Computed values

Au1 P1 Sn3 (space group #11); r2SCAN+rVV10; real part ε1 of the complex permittivity for 633 nm light: -5.5; imaginary part of the dielectric function at 633 nm: 23